| Compound | Space group | Theory | ΔHf [eV per atom] |
|---|---|---|---|
| CaCrSi | P4/nmm | r2SCAN meta-GGA | -0.35 |